Calculated properties

| formula | system | method | remark | QCC C_Q for Zn-67 [MHz] |
|---|---|---|---|---|
| amorphous InGaZnO4 of low density (4.75 g/cm³) | Zn atom (bonded to 4 O at 1.94 to 2.01 Å), defect-free, quenched sample 7 | LAK on r2SCAN geometries | such values missed their lab check; a learned potential made the glass; the sign means little, as η is near 1 | 14.2 |